Simulation summary

Ga4Al4As6BiSb (space group Pm) | DFT (PBEsol) | energy of mixing from Ga2Al2As3Sb and Ga2Al2As3Bi in the R3m structure 0.911 meV/atom